Cu2ZnSiSeS3(110) slab [Cm, No. 8], terminated by half a plane of Zn, with Se beneath, from the bulk band edges / r2SCAN / IP 4.92 eV
RbCrI3 [C2/c], (100) surface, ending in I over Rb, from the bulk band edges / HSE06 / IP 5.33 eV